First-principles data

trigonal SrZn2F6 (#162), (11-20) slab, 5.3 Å film; PBEsol; surface energy 0.44 J/m2
orthorhombic TiCoGe (#62), (100) slab, 12.3 Å film; PBEsol; work function 2.98 eV
orthorhombic Mn2Rh3Ge (#65); PET-OMat-S (machine-learned potential); formation energy -0.35 eV/atom
Zr2Ti2BiSb (I4mm); PBEsol; volume 20.6 Å³/atom
Cs2TaBr2I4 (C2/m), Ba substituting for Cs, 1 in 8; r²SCAN (remark: doubtful: the result may have an error that comes from the set-up or the analysis); mean distance from the doped site to its 12 nearest neighbours 3.899 Å
Y2Al3Si2 (C2/m), Ta substituting for Y, 1 in 8; HSE06; substitution energy 2.06 eV
Nb4Co4Ga2SbAs (I-4); HSE06; formation energy -0.37 eV/atom
orthorhombic Nb5Co5RuPt (#44); HISS (remark: doubtful: it includes the strain energy of another functional's geometry); energy of mixing from Nb5Ru6Pt and Nb5Co6Pt in the Immm structure -564.2 meV/atom
monoclinic BaNi2P3 (#14); TASK; density of states within about 0.4 eV of the Fermi level 0.228 states/eV per atom
hafnon (HfSiO4), vanadium dopant on a Hf site, 12.5% V; PBEsol (remark: doubtful); calculated widest gap near the Fermi level 1.599 eV [measured: undoped HfSiO4 (amorphous): band gap = 6.0 eV]
hexagonal U3Ru2RhSn3 (#174); PBEsol; volume 20.0 Å³/atom
orthorhombic Lu2S2Te (#71), (010) slab, 10.4 Å film; SG4; electron affinity 3.49 eV